First-principles data

formula  system  theory  remark  ETS − EIS, with the adsorbed reactant as initial state [eV]  TS energy vs. gas-phase reactant [eV]
the reaction Mo(N(CH3)2)4* → Mo(N(CH3)2)3* + N(CH3)2* on Mo(321) precovered with 5.4 CH3 per nm²  1.67 nm² cell  rev-vdW-DF2  this method missed its lab check on clean surfaces' barriers; the layer rearranges into a higher form than its reference, and a lower one may exist; the search may have missed a lower arrangement of the layer  0.11  -2.12
reaction Ru(Me-amd)2(CO)2* → Ru(Me-amd)(CO)2* + Me-amd* on Ru(0001) precovered with 5.0 H per nm²  1.59 nm² cell, Me-amd: N,N'-dimethylacetamidinate  RPBE//rev-vdW-DF2  the search may have missed a lower arrangement of the layer  0.32  -0.19